Calculated properties

We ran DFT (PBEsol) on Ga3Ta2(100) surface (P4/m) (t_film = 9.5 Å) and found that its surface energy γ is 1.76 J m-2.

When a sheet of InGaS2 (R3m) (4 layers) is calculated with PBE+D3(BJ), the average nearest-neighbor distance is 2.446 angstrom, the distance between the outermost atomic planes is 28.63 angstrom and the avg. interlayer spacing is 7.896 angstrom.

We ran DFT-LDA on indium substituting for molybdenum (next to 6 S) in Mo3TaS5Se3 (P3m1) (11.1% In doping) and found that its calculated E_gap (HOMO-LUMO) is 0.000 eV.

When CuMgAs(001) surface (P4/nmm) (t_film = 12.6 Å) is calculated with DFT-LDA (remark: doubtful), the N(E) within ~0.2 eV of E_F is 0.103 states/eV per atom.

We ran DFT (PBEsol) on ordered Hf0.5Ti0.5O2(001) surface (P21) (t_film = 5.0 Å) and found that its valence band maximum below the vacuum level is 4.64 eV.

When a sheet of ScCl3 (R-3) (1 layer) is calculated with r2SCAN+D3(BJ), the valence band maximum below the vacuum level is 8.54 eV.

When NaKRb2S6 (Cm) is calculated with optB88-vdW, the E_form is -1.10 eV/atom.

When a 2D slab of ordered GeAs0.5P0.5 is calculated with DFT (PBE), the average nearest-neighbor distance is 2.401 angstrom, the distance between the outermost atomic planes is 5.039 angstrom, the a-axis lattice constant is 3.738 angstrom, the lattice parameter b is 21.82 angstrom, the average nearest-neighbor distance around P (CN = 3) is 2.385 angstrom and the average nearest-neighbor distance around As (CN = 3) is 2.480 angstrom.

We ran DFT (PBEsol) on ZrN(10-10) surface (P63/mmc) (t_film = 5.5 Å) and found that its surface energy γ is 2.28 J m-2.

We ran DFT (PBEsol) on Zn2SrAsSb(11-20) surface (P3m1) (t_film = 6.5 Å) and found that its average nearest-neighbor distance is 2.637 angstrom, its geometric slab thickness excluding atomic radii is 4.936 angstrom and its shortest interatomic distance d_min is 2.452 angstrom.

We ran LAK on InAl2F9 (P-3m1) and found that its V/N is 13.6 Å³ per atom.

When Si3Ge (P-4m2) is calculated with Tersoff (force field), the Debye temperature from elastic wave velocities is 499.8 K.

When the (100) surface of CdSnO3 (C2/m) (17.4 Å film) is calculated with PBE+D3, the E_vac − E_CBM is 6.08 eV.

When ordered Ta0.5Nb0.5N(11-20) surface (P-6m2) (t_film = 7.4 Å) is calculated with DFT (PBEsol), the surface energy γ is 2.92 J m-2.

When the (110) surface of InAlN2 (I-42d) (6.6 Å film) is calculated with HSE06@PBE, the E_vac − E_CBM is 4.05 eV.

We ran PET-OMat-S (machine-learned potential) on CdMgGe2As4 (I-4) and found that its V/N is 25.9 Å³ per atom.

When ordered CdS0.5Se0.5(10-10) surface (P63mc) (t_film = 7.3 Å) is calculated with DFT (PBEsol), the calculated band gap is 1.08 eV.

We ran DFT (PBEsol) on the (10-10) surface of LiSbTe2 (P-3m1) (3.7 Å film) and found that its electron work function is 5.08 eV.

We ran r2SCAN meta-GGA on SnHfO4 (P21/m) and found that its V/N is 11.6 Å³ per atom.

When LiNbO3-type TaLiO3(11-20) surface (t_film = 10.3 Å) is calculated with DFT (PBEsol), the E_vac − E_CBM is 3.39 eV.

When Cd5ZnSSe5 (P3m1) is calculated with HSE06 hybrid DFT, the calculated max. energy gap near E_F is 1.493 eV and the calculated E_gap (HOMO-LUMO) is 1.493 eV.

When the (100) surface of epsilon-Cu3Sb (Pmmn) (6.4 Å film) is calculated with DFT (PBE), the electron work function is 4.49 eV.

When a neutral selenium vacancy (site 3 of 3) in ordered GaSe0.75S0.25 (P3m1) (vs. pure elements, 32 atoms/cell) is calculated with DFT-LDA (remark: doubtful: it includes the strain energy of another functional's geometry), the defect formation enthalpy ΔH_f is 3.00 eV.

When a 2D slab of WSeS (C2/m) (1 monolayer) is calculated with MACE-MPA-0+D3(BJ) (machine-learned potential), the E_form is -0.66 eV/atom.

When the (10-10) surface of AlIn2Ga3As6 (P31m) (12.3 Å film) is calculated with PBEsol+D3(BJ), the calculated band gap is 0.99 eV.

We ran DFT (PBE) on tin substituting for titanium in NbTiBa2O6 (P4/mmm) (substituted fraction x = 1/4) and found that its a-axis lattice constant is 4.103 angstrom, its c lattice constant is 8.215 angstrom, its doped-site bond distance d_avg, averaged over the 6 nearest neighbours is 2.095 angstrom and its change in cell volume per atom is 1.448 %.

When ordered W0.2Mo0.8 (Fmmm) is calculated with DFT-LDA, the a-axis lattice constant is 3.120 angstrom, the lattice parameter b is 4.412 angstrom, the c lattice constant is 22.03 angstrom, the D_calc is 12.43 g/cm³, the average nearest-neighbor distance is 2.697 angstrom and the shortest interatomic distance d_min is 2.694 angstrom.

When CuCoSi2(010) surface (Pmc21) (t_film = 5.7 Å) is calculated with DFT (PBEsol), the N(E) within ~0.2 eV of E_F is 0.631 states/eV per atom.

When rock-salt YAs(001) surface (Fm-3m) (t_film = 5.7 Å) is calculated with r2SCAN meta-GGA, the surface energy γ is 0.74 J m-2.

When ZrHfSr2O6(100) surface (I4/m) (t_film = 8.7 Å) is calculated with DFT (PBE), the surface energy γ is 1.11 J m-2.

When a 2D slab of TiSSe is calculated with HSE06 hybrid DFT, the E_vac − E_CBM is 5.43 eV.

When Ta2In2Sr3BaO12 (I4mm) is calculated with DFT (PBE), the D_calc is 6.846 g/cm³, the average nearest-neighbor distance is 2.174 angstrom, the a-axis lattice constant is 5.836 angstrom, the c lattice constant is 16.86 angstrom, the average nearest-neighbor distance around Ba (CN = 12) is 2.967 angstrom and the average nearest-neighbor distance around Sr (CN = 12) is 2.945 angstrom.